AlBNP in P-6m2, -0.75% biaxial strain in the (0001) plane
functional: PBE+D3(BJ)
a: 3.137 Å
lattice constant c: 6.490 Å
ρ: 2.485 g/cm^3
average nearest-neighbor distance: 1.811 Å
shortest bond length from N to its first coordination sphere: 1.811 Å
distance from N to its farthest first-shell neighbor: 1.811 Å

KCuH3 in I4/mcm, No. 140, +1.5% biaxial strain parallel to (001)
functional: PBE
a: 5.980 Å
lattice constant c: 6.995 Å
ρ: 2.806 g/cm^3
average nearest-neighbor distance: 1.852 Å
shortest bond length from H to its first coordination sphere: 1.572 Å
distance from H to its farthest first-shell neighbor: 1.749 Å

SnGeBi4Te8, 2D form, uniaxial strain εxx = -1%, x ∥ shortest lattice vector
functional: PBEsol
a: 4.282 Å
lattice constant b: 7.531 Å
average nearest-neighbor distance: 3.017 Å
out-of-plane distance between the outermost atoms: 11.12 Å
shortest bond length from Te to its first coordination sphere: 2.982 Å
distance from Te to its farthest first-shell neighbor: 3.271 Å

Ta2NbVO10 in Pm, No. 6, -1.6% biaxial strain parallel to (001)
functional: r2SCAN
a: 3.859 Å
lattice constant b: 3.720 Å
lattice constant c: 12.88 Å
ρ: 5.980 g/cm^3
average nearest-neighbor distance: 1.839 Å
shortest bond length from V to its first coordination sphere: 1.606 Å